Calculated properties

Calculations on Sb on the Ge site (SbGe) in TiGeO4 [P2_1/c] with HSE06 (remark: further charges may be stable) yield a (+1/0) defect level above the top of the valence band of 3.04 eV and a (+1/0) defect level below the bottom of the conduction band of 0.19 eV.
With r²SCAN with HSE06 band edges, we obtain for O vacancy in Ba2CaWO6 [I4/m] (site 4e at 0 0 0.27) (remark: further charges may be stable) a (+2/+1) defect level above the top of the valence band of 3.47 eV and a (+2/+1) defect level below the bottom of the conduction band of 0.85 eV.
Calculations on Sn on the In site (SnIn) in GaInZnO4 [R3m] with DD-RSH-CAM (remark: further charges may be stable) yield a (+1/0) defect level above the top of the valence band of 4.44 eV and a (+1/0) defect level below the bottom of the conduction band of 0.03 eV.
Calculations on Br on the S site (BrS) in IrS2 [Pnma] (site 4c at 0.49 0.25 0.72) with r²SCAN with HSE06 band edges (remark: further charges may be stable) yield a (+1/0) defect level above the top of the valence band of 1.08 eV and a (+1/0) defect level below the bottom of the conduction band of 0.06 eV.
With r²SCAN with HSE06 band edges, we obtain for a Hg vacancy defect (VHg) in HgAg2SiS4 [I-42m] a (+2/0) defect level above the top of the valence band of 0.14 eV, a (+2/0) defect level below the bottom of the conduction band of 1.39 eV, a (0/-2) defect level above the top of the valence band of 0.37 eV and a (0/-2) defect level below the bottom of the conduction band of 1.16 eV.
Calculations on a N-on-Si antisite (NSi) in α-Si3N4 [P31c] (site 6c at 0.08 0.51 0) with HSE06 (remark: further charges may be stable) yield a (+1/0) defect level above the top of the valence band of 1.22 eV, a (+1/0) defect level below the bottom of the conduction band of 4.92 eV, a (0/-1) defect level above the top of the valence band of 2.90 eV, a (0/-1) defect level below the bottom of the conduction band of 3.23 eV, a (-1/-2) defect level above the top of the valence band of 3.79 eV and a (-1/-2) defect level below the bottom of the conduction band of 2.35 eV.
Calculations on a S vacancy defect (VS) in spinel In2MgS4 with r²SCAN with HSE06 band edges (remark: further charges may be stable) yield a (+2/0) defect level above the top of the valence band of 1.97 eV and a (+2/0) defect level below the bottom of the conduction band of 0.78 eV.
With HSE06, we obtain for an O self-interstitial (O_i) in MgCu2O4 [I4_1/a] a (+2/+1) defect level above the top of the valence band of 0.07 eV, a (+2/+1) defect level below the bottom of the conduction band of 2.05 eV, a (+1/0) defect level above the top of the valence band of 0.75 eV and a (+1/0) defect level below the bottom of the conduction band of 1.37 eV.
Calculations on Ge on Zr's site in monoclinic ZrO2 [P21/c] with DD-RSH-CAM yield a (+2/0) defect level above the top of the valence band of 1.71 eV, a (+2/0) defect level below the bottom of the conduction band of 4.57 eV, a (0/-2) defect level above the top of the valence band of 4.40 eV and a (0/-2) defect level below the bottom of the conduction band of 1.87 eV.
With HSE06, we obtain for Cu vacancy in Cu2AlBS4 [I-4] (site 2c at 0 0.5 0.25) a (0/-1) defect level above the top of the valence band of 0.19 eV and a (0/-1) defect level below the bottom of the conduction band of 2.81 eV.
Calculations on a Li-on-Nb antisite (LiNb) in ordered LiTa0.25Nb0.75O3 [R3] (site 3a at 0 0 0.11) with HSE06 yield a (+1/0) defect level above the top of the valence band of 1.81 eV, a (+1/0) defect level below the bottom of the conduction band of 3.30 eV, a (0/-4) defect level above the top of the valence band of 2.13 eV and a (0/-4) defect level below the bottom of the conduction band of 2.98 eV.
With HSE06, we obtain for a Mg vacancy defect (VMg) in Al2Mg3Si3O12 [Ia-3d] (remark: further charges may be stable) a (+2/0) defect level above the top of the valence band of 0.33 eV, a (+2/0) defect level below the bottom of the conduction band of 6.72 eV, a (0/-2) defect level above the top of the valence band of 1.48 eV and a (0/-2) defect level below the bottom of the conduction band of 5.57 eV.